Computed values

crystal; case; functional; result
third intermediate in the aqueous oxidation of the Ge-Si bond of GeH2F-SiH3 (a cluster model of SiGe) by HO2⁻; "3 further explicit waters, etchant at 1 mol/L, multistep oxidation; at this point: with the bond broken and nothing in its place"; B3LYP-D4/C-PCM; length of the Ge–Si bond to the leaving group 4.561 Å
first saddle point for oxidation of the Ge-Si bond of Ge(SiH₃)(OH)₂-SiH₃, a cluster model of SiGe, by the HO₂⁻ anion in water; "2 further explicit waters, etchant at 1 mol/L, multistep oxidation; at this point: Si-O forms"; B3LYP-D4/C-PCM; "length of the Ge–Si bond to the leaving group 2.413 Å; magnitude of the imaginary wavenumber 61 cm^-1"
intermediate in the aqueous oxidation of the Ge-Si bond of Ge(SiH3)(OH)F-SiH3 (a cluster model of SiGe) by peracetic acid; "3 further explicit waters, etchant at 1 mol/L, multistep oxidation; at this point: with the bond whole"; B3LYP-D4/C-PCM; length of the Ge–Si bond to the leaving group 2.791 Å
second intermediate in the aqueous oxidation of the Ge-Si bond of Ge(SiH3)2(OH)-SiH3 (a cluster model of SiGe) by H2O2 with HCl; "3 further explicit waters, etchant at 1 mol/L, its parts already together, multistep oxidation; at this point: with the bond broken and nothing in its place"; B3LYP-D4/C-PCM; length of the Ge–Si bond to the leaving group 4.212 Å
TS1 structure on the aqueous-phase pathway for Ge–Si scission of Ge(SiH₃)(OH)₂-SiH₃ (a molecular model of SiGe) by the OH⁻ anion; "4 further explicit waters, etchant at 1 mol/L, associative path; at this point: Ge-O forms and H transfer"; B3LYP-D4/C-PCM; "length of the Ge–Si bond to the leaving group 2.400 Å; magnitude of the imaginary wavenumber 880 cm^-1; Ge-O distance (forming bond) 2.717 Å; attack angle relative to the bond to the leaving group 76 °"
TS3 of F⁻ attack on the Ge-Si bond of the Ge(SiH₃)(OH)F-SiH₃ cluster model of SiGe in aqueous solution; "3 further explicit waters, etchant at 1 mol/L, associative path; at this point: H transfer"; B3LYP-D4/C-PCM; "length of the Ge–Si bond to the leaving group 4.255 Å; magnitude of the imaginary wavenumber 676 cm^-1"
first transition state in the aqueous oxidation of the Ge-Si bond of Ge(OH)-Si at a corner of a ten-atom cage cut from silicon and capped with H, as on a (111) face, with Si elsewhere (a cluster model of SiGe) by peracetic acid; "3 further explicit waters, etchant at 1 mol/L, multistep oxidation; at this point: Si-O forms"; B3LYP-D4/C-PCM; "length of the Ge–Si bond to the leaving group 2.393 Å; magnitude of the imaginary wavenumber 73 cm^-1"
third transition state in the aqueous oxidation of the Ge-Si bond of GeH(SiH3)(OH)-SiH3 (a cluster model of SiGe) by H2O2 with HCl; "3 further explicit waters, etchant at 1 mol/L, its parts already together, multistep oxidation; at this point: Ge-O forms, O-O breaks and H transfer"; B3LYP-D4/C-PCM; "length of the Ge–Si bond to the leaving group 3.042 Å; magnitude of the imaginary wavenumber 58 cm^-1; Ge-O distance (forming bond) 2.796 Å; attack angle relative to the bond to the leaving group 34 °"
second reaction intermediate for cleaving the Ge–Si bond of GeH(OH)₂–SiH₃ (a cluster representing SiGe) with HF₂⁻ and NH₄⁺ in water; "3 further explicit waters, etchant at 1 mol/L, its parts already together, associative path; at this point: with the bond broken and a new group on the center"; B3LYP-D4/C-PCM; "length of the Ge–Si bond to the leaving group 4.306 Å; new-bond length d(Ge–F) 1.804 Å; angle subtended at the central atom by the added group and the leaving group 75 °"
the first intermediate in the aqueous oxidation of the Ge-Si bond of GeH(OH)2-SiH3 (a cluster model of SiGe) by H2SO5; "3 further explicit waters, etchant at 1 mol/L, its parts already together, multistep oxidation; at this point: with the bond whole"; B3LYP-D4/C-PCM; length of the Ge–Si bond to the leaving group 2.479 Å